Calculated properties

Q: What does OFR2 give for Ca2Ir2Al3 (space group #12)?
A: The density of states within about 0.4 eV of the Fermi level is 0.468 states/eV per atom.

Task: estimate the r2SCAN+SOC result for Ag3Zn3Al (space group #176).
Answer: density of states within about 0.4 eV of the Fermi level 0.235 states/eV per atom